Task: estimate the PBEsol result for orthorhombic AlGa$_{4}$Sb$_{5}$ (Imm2).
Answer: Hill shear modulus 30.94 GPa, VRH-averaged elastic modulus E 77.50 GPa, isotropic Poisson ratio (VRH) 0.253, Vickers hardness (empirical model) 4.672 GPa and longitudinal sound velocity v$_{l}$ (polycrystalline) 4.199 km s⁻¹

Task: estimate the DD-r²SCANH result for MgBe4SSe4 (I-4m2).
Answer: calculated min. direct gap 4.201 eV

Q: What does PET-OMat-S (machine-learned potential) give for orthorhombic CuRhW$_{2}$ (Pmm2)?
A: The Hill shear modulus is 60.07 GPa, the VRH-averaged elastic modulus E is 166.6 GPa, the isotropic Poisson ratio (VRH) is 0.387, the longitudinal sound velocity v$_{l}$ (polycrystalline) is 4.617 km s⁻¹, the shear sound speed (polycrystalline) is 1.986 km s⁻¹ and the Debye characteristic temperature from elastic data is 273.6 K.

Task: estimate the PBEsol result for KNaTl2O2 (Cm).
Answer: static dielectric constant ε$_{0}$ 10.7

Q: What does PBEsol give for tetragonal Be$_{4}$CsP$_{3}$ (P4/mmm)?
A: The heat of formation is -0.38 eV/atom.

Q: What does MACE-MPA-0 (machine-learned potential) give for cubic AgBiCaSr (F$\bar{4}$3m)?
A: The heat of formation is -0.61 eV/atom.

Q: What does PET-OMAD-S (machine-learned potential) give for orthorhombic As$_{2}$BiGa$_{4}$P (Amm2)?
A: The atomic volume is 24.1 Å3/atom.

Q: What does r²SCAN give for rhombohedral Al$_{4}$As$_{4}$BiIn (R3m)?
A: The min. optical phonon freq. at Γ (imag. as negative) is 34.60 cm-1, the lattice thermal conductivity (κ$_{xx}$ + κ$_{yy}$ + κ$_{zz}$)/3 at 300 K is 20.50 W/(m K), the in-plane (⊥ c) lattice thermal conductivity at 300 K is 25.94 W/(m K) and the mean κ$_{lat}$ of the monoisotopic crystal at T = 300 K is 20.52 W/(m K).